DFT results

When an intermetallic Co₄Ni(101) slab (I4/m, no. 87) (top layer Co, then Co and Ni) is calculated with DFT-r2SCAN, the moment within spheres of topmost atoms (Co) is 2.11 μB and the moment within spheres of topmost atoms (Ni) is 0.77 μB.